Calculated properties

formula; space group; case; method; remark; result
ZnCdSeTe; I2₁2₁2₁, No. 24; neutral Zn-on-Cd antisite defect (ZnCd) (site 2 of 2), 32-atom cell, from the pure elements; PET-OMat-S (machine-learned potential); -; formation enthalpy -0.06 eV
Cd₄SeTe₃; Pc, No. 7; neutral Cd vacancy defect (VCd) (site 1 of 4), 32-atom cell, from the pure elements; DFT (LDA); doubtful: it includes the strain energy of another functional's geometry; formation enthalpy 2.71 eV
Sr2PdZn; R3m; neutral Pd-on-Zn antisite, 28-atom cell, from the pure elements; DFT (LDA); doubtful: it includes the strain energy of another functional's geometry; formation enthalpy -0.63 eV
InBa₄O; -; (001) slab, about 9 Å thick (on the ordered crystal's own axes), with Ca for the outermost Ba; DFT-r2SCAN; -; work function Φ 2.59 eV